Computed values

Task: estimate the r²SCAN+rVV10 result for ordered Ba0.75Sr0.25RhCoSn2 (#107).
Answer: ΔHf -0.35 eV/atom

Q: What does r²SCAN give for Hf2ZnC (Cmcm)?
A: The ΔHf is -0.72 eV/atom.

Q: What does BLYP give for NiGaSi2O6 (#146) (remark: doubtful: it includes the strain energy of another functional's geometry)?
A: The ΔHf is -1.83 eV/atom.

Q: What does HSE06 give for Ru2PtAl3 (Cmmm) (remark: doubtful: it includes the strain energy of another functional's geometry)?
A: The ΔHf is -1.10 eV/atom.

Q: What does HSE06 give for KRhTe2 (#160) (remark: doubtful: it includes the strain energy of another functional's geometry)?
A: The ΔHf is -0.83 eV/atom.

Task: estimate the BEEF-vdW result for ScZr2Rh4Zn (#166) (remark: doubtful: it includes the strain energy of another functional's geometry).
Answer: ΔHf -0.83 eV/atom

Task: estimate the WC result for PtAgGa2 (#26) (remark: doubtful: it includes the strain energy of another functional's geometry).
Answer: ΔHf -0.32 eV/atom

Q: What does PET-OMat-S (machine-learned potential) give for Mn4ZrTiSe8 (P-1)?
A: The ΔHf is -0.74 eV/atom.

Task: estimate the PBEsol result for CaIn2Te4 (#97).
Answer: ΔHf -0.61 eV/atom

Q: What does SevenNet-l3i5 (machine-learned potential) give for Co2Cu2Al (#139) (remark: doubtful: it relaxed to a cell whose proportions differ from the given one's by over 8%)?
A: The ΔHf is -0.12 eV/atom.

Task: estimate the r²SCAN+rVV10 result for ordered Mg0.5Cd0.5O (#59).
Answer: ΔHf -2.10 eV/atom

Task: estimate the r²SCAN result for ordered Al0.2Ga0.8P0.4As0.6 (#8).
Answer: ΔHf -0.52 eV/atom